Computed values

Formula	Space group	Functional	Result
tetragonal ordered Mg0.5Hg0.25Zn0.25Se	I-42m	a fit to the RPA's screening (on r²SCAN's bands)	inverse screening length μ 1.16 Å⁻¹
NaMgBO3	C2/c	DFT-HSE06	ΔEf -2.49 eV per atom